According to LDA, Cu<sub>3</sub>NiPt<sub>2</sub> (No. 12) (remark: doubtful: it includes the strain energy of another functional's geometry) has a ΔE<sub>f</sub> of -0.1 eV atom⁻¹.
According to HSE06, Zr5Ag (P4/mmm) (remark: doubtful: it includes the strain energy of another functional's geometry) has a ΔE<sub>f</sub> of 0.0 eV atom⁻¹.
According to WC, Ag<sub>2</sub>BeSiSe<sub>4</sub> (No. 82) (remark: doubtful: it includes the strain energy of another functional's geometry) has a ΔE<sub>f</sub> of -0.4 eV atom⁻¹.
According to HSE06, InTi<sub>4</sub>MgN<sub>2</sub> (No. 187) (remark: doubtful: it includes the strain energy of another functional's geometry) has a ΔE<sub>f</sub> of -1.1 eV atom⁻¹.
According to MS1, RbNaPb2As2 (P3m1) (remark: doubtful: it includes the strain energy of another functional's geometry) has a ΔE<sub>f</sub> of -0.3 eV atom⁻¹.
According to r²SCAN+rVV10+SOC, a freestanding sheet of MoTaSe<sub>4</sub> (No. 51) (1 layer) (remark: doubtful: it includes the strain energy of another functional's geometry) has a ΔE<sub>f</sub> of -0.7 eV atom⁻¹.
According to PBEsol, GaAl<sub>2</sub>Ru<sub>12</sub> (No. 87) has a ΔE<sub>f</sub> of 0.0 eV atom⁻¹.
At the HSE06 level, Pd<sub>7</sub>LaAs<sub>2</sub> (No. 139) (remark: doubtful: it includes the strain energy of another functional's geometry) shows a ΔE<sub>f</sub> of -0.7 eV atom⁻¹.